Task: estimate the DD-PBE0 on HSE06 geometries result for the Be–Ti complex (Be_Ga–Ti_Ga) in beta-Ga2O3 (charge +1, spin 1/2, on the Ga site with 4 O at a mean 1.84 Å and the Ga site with 6 O at a mean 2.00 Å, about Cs symmetry, nucleus: Ga with 4 O at 1.83 to 1.88 Å, 3.35 Å from the atom with the most spin, mean of 2 alike) (remark: the isotropic part lacks core polarization).
Answer: ⁶⁹Ga isotropic hyperfine coupling -3.06 MHz and ⁶⁹Ga anisotropic hyperfine parameter b (A∥ = a + 2b) 0.42 MHz

Q: What does PBEsol on HSE06 geometries give for the As–Ga complex (As_Ga–Ga_As) in AsGa (charge +1, spin 1/2, about Cs symmetry, nucleus: Ga with 3 As at 2.43 to 2.48 Å and 1 Ga at 2.49 Å, 2.49 Å from the atom with the most spin, mean of 2 alike) (remark: probably depends on the cell's size; sensitive to the k-mesh; the isotropic part lacks core polarization)?
A: The ⁶⁹Ga isotropic hyperfine coupling is 159 MHz and the ⁶⁹Ga anisotropic hyperfine parameter b (A∥ = a + 2b) is 27.0 MHz.

Q: What does HSE06 hybrid DFT give for K on Ga's site in wurtzite GaN in P63mc (charge -1, spin 1/2, about Cs symmetry, nucleus: Ga with 4 N at 1.94 to 1.95 Å, 3.27 Å from the atom with the most spin) (remark: the isotropic part lacks core polarization)?
A: The ⁶⁹Ga isotropic hyperfine coupling is -5.43 MHz and the ⁶⁹Ga anisotropic hyperfine parameter b (A∥ = a + 2b) is 0.54 MHz.

Task: estimate the r2SCAN on HSE06 geometries result for the Cd–Zn complex (Cd_Ga–Zn_Ga) in GaP (charge -1, spin 1/2, about Cs symmetry, nucleus: Ga with 4 P at 2.31 to 2.37 Å, 2.31 Å from the atom with the most spin, mean of 2 alike) (remark: the isotropic part lacks core polarization; in a test radical the isotropic part was over 25% off the all-electron value).
Answer: ⁶⁹Ga isotropic hyperfine coupling -35.2 MHz and ⁶⁹Ga anisotropic hyperfine parameter b (A∥ = a + 2b) -1.20 MHz